Calculated properties

Q: What does r2SCAN+rVV10 give for the ligand transfer F* + Ga(NMe2)3 → NMe2* + GaF(NMe2)2, which hands NMe2 to a top Hf atom (originally bonded to 5 F and 3 O) on F-terminated m-HfO$_2$($\bar{1}$11) (18.3 F nm⁻²) (lateral cell area of 1.31 nm²) (remark: the starting site has a lower form; the surface is metastable, as it has a lower form)?
A: The new N–Hf bond length in the product is 1.98 Å.